1. breakdown of Ru(PF3)5* into Ru(PF3)4* and PF3* on an Ru(0001) surface carrying a preadsorbed N layer of 3.8 atoms per nm², 1.59 nm² cell: harmonic transition-state theory on r²SCAN+rVV10//rev-vdW-DF2 (remark: the same calculation in rev-vdW-DF2 missed its lab check on clean surfaces' barriers; the barrier may be too high, as the path starts above the reactants' lowest state; further bonds break past the saddle) base-10 logarithm of the forward reaction rate constant in s⁻¹ at 200 °C 2.9, base-10 logarithm of the forward reaction rate constant in s⁻¹ at 300 °C 4.6, base-10 logarithm of the forward reaction rate constant in s⁻¹ at 400 °C 5.8, log10 γ (reaction probability per gas-phase collision with the surface, no blocking by the layer, 300 °C) -5.9
2. reaction Mo(C6H6)2* → Mo(cyclo[CCHCHCHCHCH])(C6H6)* + H* on Mo(110) precovered with 11.4 O per nm², 1.75 nm² cell: harmonic transition-state theory on RPBE//rev-vdW-DF2 (remark: includes a transfer of charge that depends on the cell, and is probably overstated; the layer has a lower arrangement that the search missed; the barrier may be too high, as the path starts above the reactants' lowest state; the layer rearranges into a higher form than its reference, and a lower one may exist) base-10 logarithm of the forward reaction rate constant in s⁻¹ at 200 °C -8.7, base-10 logarithm of the forward reaction rate constant in s⁻¹ at 300 °C -4.9, base-10 logarithm of the forward reaction rate constant in s⁻¹ at 400 °C -2.3